Task: estimate the DD-r2SCAN result for the Si–vacancy complex ($\mathrm{Si_{Ga}}$–$\mathrm{Vac_{O}}$) in IGZO (InGaZnO$_{4}$) (space group P2/m) (chemically ordered cations, lowest-energy relaxed structure in each charge state) (remark: the pair may not be bound; not checked against measurements).
Answer: lowest principal value of the elastic dipole (positive if it expands the crystal) (charge +3, Fermi level at the valence band top) -4.7 eV, middle principal value of the elastic dipole (positive if it expands the crystal) (charge +3, Fermi level at the valence band top) 5.1 eV and highest principal value of the elastic dipole (positive if it expands the crystal) (charge +3, Fermi level at the valence band top) 18.6 eV

Task: estimate the rev-vdW-DF2 result for MoCl$_{4}$ adsorbed on H-precovered Mo(110) with 5.3 H atoms per nm² (lateral cell area: 1.12 nm²) (remark: it may split as it lands).
Answer: shortest bond from adsorbate Mo to surface Mo 2.44 Å, shortest bond from adsorbate Cl to surface Mo 2.48 Å and longest Mo-Cl bond length within the adsorbate 2.57 Å

Q: What does r2SCAN+rVV10 give for GaMe3 adsorbed on amorphous SiO2 with 4.1 OH per nm² (not dissociated, surface concentration 0.69E14 cm-2) (remark: one small patch, and a learned potential made the glass; the surface is metastable, as it has a lower form)?
A: The deformation energy of the surface is 0.18 eV, the deformation energy of the adsorbate is 0.13 eV, the interaction energy of the deformed adsorbate and surface is -1.11 eV and the nonlocal dispersion term of the adsorption energy is -0.32 eV.

Task: estimate the r2SCAN+rVV10 result for a freestanding HfO$_{2}$ membrane with (011) faces and 8 cation layers, derived from the monoclinic P21/c polymorph (H$_{2}$O coverage of 2 per 37 Å² on each side) (remark: not checked against measurements; sensitive to the arrangement of H; the k-mesh can miss a band edge).
Answer: ionisation energy (mean of both faces) 6.80 eV, electron affinity (mean of both faces) 2.10 eV and calculated band gap (counting any surface states) 4.69 eV